First-principles data

When Na5W14O44 (P-1) is calculated with r2SCAN+U, the D(EF) is 0.047 per eV per atom.
When Pd5Sn2 (Cccm) is calculated with DFT (r2SCAN), the average interband ε₂ between 800 and 2500 nm is 50.
When C2H6KO6P (P21/c) is calculated with r2SCAN+rVV10, the electron band mass is 17.00 m₀.
When Y4Pd12P (Im-3m) is calculated with DFT (r2SCAN), the average Bader charge of Y is 1.77 e, the average Bader charge of Pd is -0.59 e and the average Bader charge of P is -0.01 e.
We ran r2SCAN+U on MnCr2V3(PO4)6 (P1) and found that its number of 3p electrons per phosphorus atom in filled states is 1.0, its mean energy of the filled phosphorus 3p states measured from the valence band edge is -6.84 eV, its number of 2p electrons per oxygen atom in filled states is 5.0 and its mean energy of the filled oxygen 2p states measured from the valence band edge is -4.67 eV.
We ran DFT (r2SCAN) on GdFe4B (P6/mmm) and found that its ΔEf is -0.16 eV/atom.
When AgZn3 (Pmm2) is calculated with DFT (r2SCAN), the ε1 at 633 nm is -5.9 and the ε2 at 633 nm is 30.
When Ag2MnGeS4 (I-4) is calculated with DFT (r2SCAN), the minimum germanium–sulfur bond distance d_min is 2.23 angstrom, the minimum manganese–sulfur bond distance d_min is 2.41 angstrom and the minimum silver–sulfur bond distance d_min is 2.54 angstrom.
We ran DFT (r2SCAN) on LaRh6Ge3Sb (P-6m2) and found that its bare Drude plasma energy is 3.26 eV, its smallest principal value of unscreened ħω_p is 2.95 eV, its lowest plasmon energy ħω_pl is 16.81 eV, its solar energy absorption of an opaque layer is 46 %, its visible light transmittance of a 10 nm film is 23 % and its hyperbolic window width is 0.00 eV.
When MnHfSe4 (P2/m) is calculated with r2SCAN+rVV10, the Mn spin moment magnitude (with SOC) is 3.28 Bohr magnetons.
When Rb2MgSnSe4 (I-42m) is calculated with r2SCAN+rVV10, the average Bader charge of Rb is 0.80 e, the average Bader charge of Mg is 1.64 e, the average Bader charge of Sn is 1.26 e and the average Bader charge of Se is -1.12 e.
We ran DFT (r2SCAN) on La2Ni8Sb (Amm2) and found that its number of 5d electrons per lanthanum atom in filled states is 2.4, its band center ε_5d − EF of occupied La states is -2.69 eV, its number of 4f electrons per lanthanum atom in filled states is 0.2, its band center ε_4f − EF of occupied La states is -1.72 eV, its number of 3d electrons per nickel atom in filled states is 8.9 and its band center ε_3d − EF of occupied Ni states is -1.77 eV.